{"compound": "Bi on W's site in amorphous W36Si14N50", "system": "mean over sites", "method": "r²SCAN", "remark": "not checked against measurements; a learned potential made the glass; only 1 site gave a value; sites were chosen for an easy hop of the host's atom", "binding energy to a neighbouring W vacancy (positive if they attract) [eV]": 0.81, "activation energy of the vacancy hop relative to W's own (barrier difference less binding) [eV]": -0.49}
{"compound": "O_i near the a-HfO₂/1L-MoS₂ interface", "system": "0.1 Å into the monolayer MoS2 from interface 2, bonded to 3 Hf at charge +2, bonded to 3 Hf at charge -2, Fermi level at the VBM of monolayer MoS2, against O2 molecules", "method": "r2SCAN+rVV10", "remark": "one site in one model; includes a wider rearrangement of the stack; the defect moves or rebonds away from this site; not checked against measurements", "formation energy (charge 0) [eV]": -0.84}
{"compound": "sinoite (disilicon dinitride oxide)", "system": "Al-B pair (Al_Si–B_Si), charge 0, spin 1, about C1 symmetry, nucleus: N with 1 B at 1.66 Å and 2 Si at 1.81 to 1.82 Å, 2.64 Å from the atom with the most spin", "method": "PBEsol on HSE06 geometries", "isotropic ¹⁴N hyperfine coupling a [MHz]": 8.62, "axial ¹⁴N hyperfine coupling b (A∥ = a + 2b) [MHz]": 12.8, "quadrupole coupling eQVzz/h of ¹⁴N [MHz]": 1.70, "net spin on the atom (in its Voronoi cell) [electrons]": 0.549}
{"compound": "a-SiO₂ with 4.1 surface OH sites per nm²", "system": "band of the bend of OH bonded to Si (mixed with the motion of the slab's own bonds; Si-O stretch of OH bonded to Si; the 2nd highest in wavenumber of 3 such; one mode per cell) at the reacting site before the step O-H* + SiMe3(NEt2) → O-SiMe2(NEt2)* + CH4, 1.5 nm² cell", "method": "PBEsol", "remark": "such values missed their lab check in r2SCAN+rVV10; one small patch, and a learned potential made the glass; less sure, as it couples to atoms that were held", "harmonic wavenumber [cm-1]": 853}
{"compound": "free-standing (001) slab of monoclinic (P21/c) HfO₂ with 6 cation layers", "system": "2×1 cell, bare, doped with 2 Nd for Hf and 1 O vacancy per 53 Å² cell, dopants in the second cation layer", "method": "r2SCAN+rVV10", "remark": "not checked against measurements", "mean effective coordination number of Nd": 6.1, "mean bond length of Nd [Å]": 2.387, "mean Bader charge of Nd [e]": 2.13, "shortest distance from Nd to Nd [Å]": 3.65, "shortest distance from Nd to O vacancy [Å]": 1.72, "mean change in the bond vectors far from the dopants [Å]": 0.03}
{"compound": "clean (111) surface of iridium", "system": "N atom (bonded to H and 2 C, and to Ir of the surface) of intact adsorbed HNEtMe, coverage 0.98 per nm²", "method": "PBEsol ΔSCF on r2SCAN+rVV10 geometries", "remark": "not checked against measurements", "core-level N 1s binding-energy shift (relative to N bonded to H and 2 C in gaseous HNEtMe, after adding the adsorbate-free surface's work function) [eV]": 0.71}
{"compound": "threefold-coordinated In atom (two P neighbors, one O neighbor, one dangling bond) near the Al₂O₃/In-terminated InP(001) interface", "system": "0.4 Å into the InP from interface 2, the lower cation-terminated (001) face of InP against Al2O3, total charge 0, reaction: In• + NH3 → In-NH2 + H", "method": "HSE06", "remark": "one path at one site in one model; the released atom ends up bonded, not free; not checked against measurements", "reverse barrier [eV]": 0.83}
{"compound": "SiC", "space_group": "P63mc", "system": "Nb on Si's site at the C core of the Frank partial of vacancy type, 4H polytype, Burgers vector 1/4[0001], line along ⟨11-20⟩, fault plane (0001), lowest core structure found, one defect per 12.3 Å of line", "method": "dielectric-dependent r2SCAN hybrid on r2SCAN geometries", "remark": "the same calculation in r2SCAN missed its lab check in Si", "binding energy to the dislocation (positive if they attract, Fermi level at mid-gap, charge 0 at the core and +1 in the bulk) [eV]": 2.20}
{"compound": "ordered Hf₀.₅Zr₀.₅O₂", "space_group": "Pc", "system": "Si-vacancy pair (Si_Hf–Va_O), on the O site with 2 Hf + 1 Zr neighbours at a mean 2.11 Å, net spin 0 μB at charge 0 and 1 μB at charge -1, in a metastable form at charge 0", "method": "DD-r2SCAN", "remark": "one vibration describes it poorly; from an extrapolated curve; such barriers missed their lab check, and real ones can be far lower", "classical capture barrier from the configuration-coordinate curves (electron capture at charge 0) [eV]": 0.03}
{"compound": "the reaction Hf(NH)Br4* → Hf(NH)Br3* + Br* on Hf/N-terminated HfN(100)", "method": "harmonic transition-state theory on rev-vdW-DF2", "remark": "this method missed its lab check on barriers", "log10 of the forward rate constant in s⁻¹ (200 °C)": 8.3, "log10 of the forward rate constant in s⁻¹ (300 °C)": 9.0, "log10 of the forward rate constant in s⁻¹ (400 °C)": 9.5, "log10 of the backward rate constant in s⁻¹ (300 °C, per site at unit coverages)": 3.0}
{"compound": "2H-molybdenum disulfide", "system": "P-vacancy pair (P_S–Va_Mo), 2H polytype, at the measured lattice, charge -3, C1 but nearly Cs symmetry, local vibrational mode: the 2nd highest of 2, in a phonon gap", "method": "PBEsol", "remark": "its lab check passed, but had no case like this; the structure may be metastable in r2SCAN", "harmonic wavenumber [cm-1]": 258}
{"compound": "F-43m AlP host with silicon incorporated at 3.12% of the aluminum lattice positions (7.6×10²⁰ cm⁻³)", "system": "periodic array of neutral dopants, at the undoped r2SCAN lattice, no spin-orbit coupling", "method": "HSE06 on r2SCAN geometries", "remark": "this method missed its lab check", "theoretical change in the band gap on doping (between the host-like band edges) [eV]": -0.043}